compound; space group; system; theory; remark; result
monoclinic ZrO₂; -; Ag dopant on a Zr site (Ag_Zr), charge 0, spin 1/2, about C1 symmetry; DD-PBE0 on HSE06 geometries; a lower, rearranged state exists; "total spin-up minus spin-down population of the Ag atoms 0.00 electrons; total spin-up minus spin-down population of the O atoms 1.03 electrons; total spin-up minus spin-down population of the Zr atoms -0.03 electrons"
In-Ga-Zn oxide (amorphous, 3:2:1 metal atomic ratio); -; "In atom (bonded to 5 O; 3.01 Å from the defect) at interstitial H (charge -1; as a hydroxyl; nearest metals Ga at 2.4 Å, In at 2.8 Å, In at 3.0 Å, In at 3.2 Å and Ga at 3.2 Å)"; HSE06 on r2SCAN geometries; "such values missed their lab check, which had only other elements; a learned potential made the glass; it may ionize in a larger cell; metals trap two of the electrons, and in HSE06 such forms are almost never as stable as charge +1; includes a lasting rearrangement of the glass"; indium-115 quadrupolar coupling C_Q 103 MHz
clean TiN(100) surface after addition of 8.4 O/nm²; -; recoil ejection of TiO4 from the surface, kick along the outward normal to the group TiO4 as a whole with ligands that it shared with its neighbours, which has 1 Ti-N and 4 O-Ti bonds to the surface and whose Ti lies 0.25 Å below the highest atom, 0.71 nm² cell at 0 K; r²SCAN; not checked against measurements; neutral TiO₄ removal energy at frozen geometry 22.12 eV
amorphous In-Ga oxide (In:Ga = 1:2); -; Ga atom (bonded to 4 O at 1.83 to 1.89 Å), defect-free, quenched sample 5; HSE06 on r2SCAN geometries; "such values missed their lab check; a learned potential made the glass; the sign means little, as η is near 1"; gallium-71 quadrupolar coupling C_Q -18.7 MHz
ZrCl₄ adsorbate on a clean TaC(100) substrate; -; coverage 0.78 per nm², intact; vdW-DF2; -; shortest interfacial Zr-C bond, adsorbate Zr to substrate C 2.13 Å
RuCl₂(CO)₃ + N₂H₄ → Ru(NH₂NH)Cl(CO)₃ + HCl (gas-phase protonolysis); -; -; ωB97X-D3(BJ); -; "relative entropy ΔS of the singlet TS in step 1 of 2 at 298 K and 1 bar (separated reactants as zero) -173.9 J/(mol K); vibrational zero-point term in H(TS) − H(separated reactants) for elementary step 1 of 2 along the singlet route 6.9 kJ/mol"
α-cristobalite SiO₂(101) surface with 4.9 single silanol groups per nm²; -; "band of the Si-O stretch of OH bonded to Si (mixed with the bend of OH bonded to Si; motion of the slab's own bonds; the lower in wavenumber of 2 such; 3 modes per cell) at the reacting site before the step Sn-O-H* + HfCl4 → Sn-O-HfCl3* + HCl (earlier: SnCl4 binds at O-H and loses Cl as HCl, then H2O replaces the grafted group's Cl with OH, releasing HCl (three times)), 1.6 nm² cell"; GGA-PBEsol; not checked against measurements; out-of-plane IR intensity per cell 230 km/mol
gaseous IrH(PF3)2; -; name: hydridobis(trifluorophosphine)iridium; binary-encounter-Bethe (BEB) theory on G0W0 levels//ωB97X-D3(BJ); not checked against measurements; "Maxwellian electron-impact ionization rate coefficient at Te = 2 eV 5.9e-16 m³/s; Maxwellian electron-impact ionization rate coefficient at Te = 3 eV 4e-15 m³/s; Maxwellian electron-impact ionization rate coefficient at Te = 5 eV 2.3e-14 m³/s; Maxwellian electron-impact ionization rate coefficient at Te = 10 eV 1.2e-13 m³/s"
interstitially incorporated Nb in amorphous Cu₅₀Ta₅₀; -; relaxed from the largest voids, mean over sites; RPBE on r2SCAN geometries; "not checked against measurements; a learned potential made the glass; some hops end in hardly any well"; solution energy at the transition state of the lowest-barrier hop (bulk Nb reference) 1.87 eV
gas-phase abstraction reaction of F atoms with Al(C₂H₅)₃ to give Al(CH₃CH)(C₂H₅)₂ and HF; -; -; ωB97M-V//ωB97X-D3(BJ); -; "κ_Eckart (highest TS, 100 °C) 1; κ_Eckart (highest TS, 200 °C) 1; κ_Eckart (highest TS, 300 °C) 1; κ_Eckart (highest TS, 400 °C) 1"
rhodium (111) surface, bare before adsorption, with 16.1 × 10¹⁴ Br atoms/cm² adsorbed; -; reaction 1/2 Br2(g) → Br(surface), 0.75 nm² cell; r2SCAN+rVV10; "this method missed its lab check; a rebuilt layer, which a real surface needn't reach; r2SCAN+rVV10's magnetism here may be an artefact"; "coverage-averaged reaction energy, 0 → this coverage -1.25 eV; ΔEr averaged over the coverage interval starting at 12.1 nm⁻² and ending at this coverage -0.74 eV"
otherwise H-covered Ge(001)-2×1 under +1.5% in-plane strain; -; reaction B2H6(g) → BH3* + BH3(g) (dissociative adsorption) at the two atoms of one dimer (bare Ge and bare Ge), 2.64 nm² cell; r2SCAN+rVV10; -; "change in the pre-reaction adsorption energy on including ZPE 0.02 eV; zero-point energy correction to the reaction energy from the separated reactants to the separated products -0.19 eV"
the reaction MoCl5* + SiH3* → MoCl4* + SiH3Cl* on Mo/Si-terminated tetragonal MoSi2(110); -; -; optB88-vdW//rev-vdW-DF2; the same calculation in rev-vdW-DF2 missed its lab check; reaction barrier referenced to the separately adsorbed reactants 0.59 eV
As₂Se₃; C2/m, #12; vanadium dopant on an As site, on the 4i site with 6 Se neighbours at a mean 2.68 Å; r2SCAN+rVV10 with HSE06 band edges; "a charge may not be stable; a further charge may be stable; this method missed its lab check"; lower end of the stable charge-state range -3 e
P63mc ZnO containing 2.6×10²¹ cm⁻³ of P_Zn substitutional defects (6.25% of Zn sites); -; periodic array of neutral dopants, at the undoped r2SCAN lattice, site symmetry m, no spin-orbit coupling; LAK on r2SCAN geometries; not checked against measurements; "computed in-gap impurity band centroid above the valence band edge 0.06 eV; computed E_bottom(in-gap impurity band) − EV -0.14 eV; computed in-gap impurity band top (VBM = 0) 0.15 eV; in-gap impurity band (IB) occupancy 100 %; dopant (P) contribution to the in-gap defect band 24 %; proportion of the impurity-induced gap states on the phosphorus atom's nearest neighbours 44 %"
the reaction Mo(CH2CHCH2)Cp(CO)2* + H* → MoCp(CO)2* + CH3CHCH2* on Mo(321); -; -; rev-vdW-DF2; "this method missed its lab check; an adsorbate's ring lies on the surface, and has nearly left its metal; the saddle is only one stage's, and another may be higher; the barrier may be far too high, as the path may not begin at the reactant's lowest pose; DFT didn't follow the whole path"; reaction barrier referenced to the separately adsorbed reactants 1.42 eV
amorphous In-Ga oxide (In:Ga = 1:1); -; "O atom (bonded to 3 In and 1 Ga; 2.77 Å from the defect) at interstitial H (charge -1; as a hydroxyl; nearest metals Ga at 2.4 Å, In at 2.7 Å, In at 2.8 Å, Ga at 3.0 Å and Ga at 3.1 Å)"; HSE06 on r2SCAN geometries; "such values missed their lab check; a learned potential made the glass; it may ionize in a larger cell; metals trap two of the electrons, and in HSE06 such forms are almost never as stable as charge +1"; ¹⁷O quadrupole coupling constant (C_Q) -1.44 MHz
Pt adatom on free-standing monolayer GaSe; -; -; HSE; a charge is only barely stable; "equilibrium charge state at midgap 0.00 e; most positive stable charge state 1 e; lowest accessible stable charge state q -1 e"
aqueous cleavage of the Si-P bond of SiH2(OH)-PH2 (a cluster model of phosphorus-doped silicon) by acid hydrolysis with H3O⁺; -; 3 further explicit waters, etchant at 1 mol/L, direct path with no adduct; LC-ωPBE-D3(BJ)/SMD//B3LYP-D4; "this method missed its lab check; probably too high, as the hydronium must stay beside the bond"; "Gibbs free energy barrier at 25 °C (largest rise from the reactants or any preceding minimum) 70.6 kJ/mol; log10 of the per-bond transition state theory rate in s⁻¹ at 25 °C in 1 M etchant 0.4"
intermediate on the aqueous Br₂ oxidation pathway for the Ge-Se bond of the GeH₂(OH)-SeGeH₃ cluster representing GeSe; -; "3 further explicit waters, etchant at 1 mol/L, multistep oxidation; at this point: with the bond whole"; B3LYP-D4/C-PCM; -; Ge–Se distance to the leaving group 2.466 Å
amorphous In-Ga-Zn oxide (In:Ga:Zn = 2:3:1); -; "O atom (bonded to 2 In and 1 Ga; to 2 In and 2 Ga without the defect; 2.44 Å from the defect) at an O vacancy holding two H (charge 0; as two H on metals; the missing O was bonded to 2 In and 2 Ga; nearest metals Ga at 2.2 Å, In at 2.3 Å, In at 2.4 Å, Ga at 2.5 Å and In at 3.4 Å)"; LAK on r2SCAN geometries; "such values missed their lab check; a learned potential made the glass; the sign means little, as η is near 1"; ¹⁷O quadrupole coupling constant (C_Q) -3.44 MHz
wurtzite GaN; -; Mg–F defect pair (Mg_Ga–Fᵢ), charge 0, atom: N with 1 F at 1.51 Å and 3 Ga at 1.96 to 2.01 Å, 1.5 Å from the defect; r2SCAN ΔSCF; "such values missed their lab check; less sure, as charge may have moved towards the hole"; "N 1s core-electron binding energy shift (ΔCEBE) relative to the pristine lattice 2.18 eV; core-hole screening component of the nitrogen 1s XPS chemical shift vs. the defect-free crystal -0.09 eV"
monocation [Mo(C₃H₂O₄)(H₂O)₄]⁺ in water solution; -; "octahedral, quartet, ligand bound by 2 carboxyl O; ligand, in any protonation state: malonate"; B3LYP-D4/C-PCM with no outer waters; -; "O–H bond length for the most positively charged H 0.973 Å; E_ZPE 405.0 kJ/mol; coordination number of Mo 6"
sublimation La2(C2H12B2N)6(s) → La2(C2H12B2N)6(g) (C2H12B2N has SMILES [BH3-][N+]([BH3-])(C)C); -; molecular crystal, space group Pna21, 4 formula units per primitive cell, hypothetical packing copied from the Y analogue; r2SCAN-D4//rev-vdW-DF2; the same calculation in rev-vdW-DF2 missed its lab check on differences between like compounds; "electronic energy change on sublimation (no vibrational terms) 143.9 kJ/mol; approximate solid-to-gas enthalpy change at 298 K (static energy change − 2RT) 138.9 kJ/mol; D4 term of the sublimation energy excluding zero-point and thermal effects 111.6 kJ/mol"
the reaction Ru(PhEt)(chd)* + O* → Ru(cyclo[CH2CHCHCHCHCH])(PhEt)* + OH* on Ru(10-11); -; PhEt: ethylbenzene, chd: 1,3-cyclohexadiene; rev-vdW-DF2; a lower path, on which other bonds change too, may exist; "d(C–H) at the transition state for the bond being cleaved 1.50 Å; H-O bond length in the transition state (forming bond) 1.20 Å; imaginary frequency of the transition state (magnitude, rigid slab) 1615 cm^-1; q_ads(TS), net Bader charge -0.76 e; change in forward activation energy on including zero-point energy -0.20 eV"
HfO₂(001) (monoclinic, hydroxylated, bridging OH at 7.6 nm⁻²); -; "surface O atom (bonded to 2 Hf, and to O of the adsorbate; accepting an H bond from O; 0.2 Å below the adsorbate-free surface's top heavy atom) beside adsorbed atomic O, coverage 0.95 per nm²"; r2SCAN+rVV10; -; "d_min(O–Hf) 2.14 Å; longest O–Hf bond 2.17 Å; O–O bond distance to the adsorbed species 1.49 Å; acceptor···H separation in the H bond accepted from O–H 1.81 Å"
atomic O on the ferromagnetically ordered Co(0001) surface; -; the most weakly bound atom of an adsorbed layer of 4.2 O atoms/nm² (2 per cell), with the others left on the surface, most stable site; rev-vdW-DF2; -; "z(O) − z(top atoms of clean surface) 1.20 Å; shortest O–Co distance 1.85 Å; distance from O to its nearest O neighbor in the adlayer 4.28 Å; net Bader charge of O -0.87 e; shift in the total slab moment 0.0 μB"
amorphous In-Zn oxide (In:Zn = 5:1); -; "In atom (with a share of the trapped electrons; neighbours O at 2.16, 2.26, 2.26 and 2.37 Å; H at 2.21 Å; nearest metal In at 2.77 Å; 1.86 Å from the defect) at an O vacancy holding one H (charge -1; as H on metal; the missing O was bonded to 4 In; nearest metals In at 1.9 Å, In at 2.0 Å, In at 2.3 Å, In at 2.9 Å and Zn at 3.7 Å)"; HSE06 on r2SCAN geometries; "such values missed their lab check, which had only other elements; a learned potential made the glass; it may ionize in a larger cell; metals trap two of the electrons, and in HSE06 such forms are almost never as stable as charge +1"; "indium-115 quadrupolar coupling C_Q -320 MHz; EFG asymmetry parameter η 0.30"
symmetric Σ5 [001] tilt grain boundary on the (210) plane of CsCl-type RuAl containing Cu in place of Al; -; 0.84 solute atoms per nm²; r²SCAN; not checked against measurements; most-stable-site segregation energy, bulk RuAl same-site reference, negative when bound -0.51 eV
ordered Hf₀.₅Zr₀.₅O₂; Pc, #7; Al–W defect pair (Al_Zr–W_Hf), polar orthorhombic phase, Hf and Zr in alternate (001) planes, charge -2, spin 3/2, about C1 symmetry, nucleus: O with 1 Hf at 2.10 Å, 1 W at 2.10 Å and 1 Zr at 2.11 Å, 2.1 Å from the atom with the most spin; HSE; -; "isotropic ¹⁷O hyperfine constant A_iso 1.95 MHz; ¹⁷O dipolar hyperfine coupling T (A∥ = a_iso + 2T) 1.40 MHz; ∫(ρ↑ − ρ↓) dV over the atom's Voronoi cell 0.088 electrons; l = 0 projected spin population in the atom's PAW sphere -0.001 electrons; l = 1 component of the spin population in the atom's PAW sphere 0.014 electrons"
rutile GeO2 (P42/mnm) with Ta on 2.08% of the Ge sites (7.5×10²⁰ cm⁻³); -; periodic array of neutral dopants, at the undoped r2SCAN lattice, no spin-orbit coupling; r²SCAN; "not checked against measurements; dopant states pin the Fermi level, so the carrier count is an estimate"; "mean position of the second-lowest majority-spin-channel Ta-d state in the conduction band with respect to the valence-band top 4.42 eV; minimum energy of the second-lowest majority-spin Ta d band within the conduction band, measured from the valence-band edge 4.38 eV; upper band edge of the 2nd-lowest Ta d level (majority spin) in the CB above the VB edge 4.47 eV; occupation of the second-lowest resonant Ta d level in the conduction band, spin-majority channel 0.0 %; Ta-projected weight of the second-lowest majority-spin Ta d level within the conduction band 59 %"
ZrN; Fm3̄m, #225; bound B–vacancy pair, with the vacancy on the Zr site,, B next to 3 N; r2SCAN+rVV10 on rescaled r2SCAN geometries; not checked against measurements; "Eb of interstitial B to the vacancy (no ZPE, Eb > 0 for attraction) 1.38 eV; energy released when the vacancy captures an interstitial B atom (positive if exothermic, with r²SCAN zero-point correction) 1.38 eV"